First-principles data

| Crystal | Symmetry | Case | Theory | Result | observed |
|---|---|---|---|---|---|
| Bi2Sn2S5 | P-3m1 | - | r2SCAN+rVV10 | crystallographic density Dx 5.94 g cm⁻³; formation energy with respect to competing phases 58 meV/atom; cohesive energy 3.47 eV atom⁻¹ | - |
| akimotoite (MgSiO3) | R-3 | - | r2SCAN meta-GGA | crystallographic density Dx 3.81 g cm⁻³; formation energy with respect to competing phases 109 meV/atom; cohesive energy 5.94 eV atom⁻¹ | density 3.8 g/cm³ (akimotoite) |
| Cu2HgSiSe2S2 | C2 | - | r2SCAN meta-GGA | crystallographic density Dx 5.77 g cm⁻³; formation energy with respect to competing phases 21 meV/atom; cohesive energy 3.41 eV atom⁻¹ | - |
| K6CuSi2O8 | P-1 | - | r2SCAN+rVV10 | crystallographic density Dx 2.84 g cm⁻³; formation energy with respect to competing phases -1 meV/atom; cohesive energy 4.70 eV atom⁻¹ | - |
| rhombohedral Mn13Cu11O32 | R3 | - | r2SCAN+U | crystallographic density Dx 5.56 g cm⁻³; formation energy with respect to competing phases 14 meV/atom | - |
| Ga2PbTe | I-42d | - | r2SCAN+rVV10 | crystallographic density Dx 6.38 g cm⁻³; formation energy with respect to competing phases 185 meV/atom; cohesive energy 2.98 eV atom⁻¹; electronic density of states at the Fermi level N(EF) 0.00 per eV per atom | - |
| orthorhombic CoBiO3 | Pnma | - | r2SCAN+U | crystallographic density Dx 8.90 g cm⁻³; formation energy with respect to competing phases 102 meV/atom | - |
| Pu2C3-type La2C3 | - | spin polarization neglected | r2SCAN+rVV10 | crystallographic density Dx 6.11 g cm⁻³; cohesive energy 6.63 eV atom⁻¹; electronic density of states at the Fermi level N(EF) 0.466 per eV per atom | La2C3 (I-43d): density 6.079 g/cm³ (X-ray density) |
| B2 FeCo | Pm-3m | - | OFR2 | crystallographic density Dx 8.56 g cm⁻³; electronic density of states at the Fermi level N(EF) 0.63 per eV per atom | density 8.23 g/cm³ (wairauite, calculated from X-ray cell) |
| chalcopyrite AlCuS2 | I-42d | - | r2SCAN+rVV10 | crystallographic density Dx 3.53 g cm⁻³; cohesive energy 4.48 eV atom⁻¹ | density 3.47 g/cm³ (chalcopyrite) |
| rhombohedral Mg3Na2F8 | R-3m | - | r2SCAN meta-GGA | crystallographic density Dx 2.78 g cm⁻³; formation energy with respect to competing phases 43 meV/atom; cohesive energy 4.65 eV atom⁻¹ | - |
| ScFe2Si2 | Pbcm | - | r2SCAN meta-GGA | crystallographic density Dx 5.37 g cm⁻³; formation energy with respect to competing phases -45 meV/atom; cohesive energy 5.11 eV atom⁻¹ | - |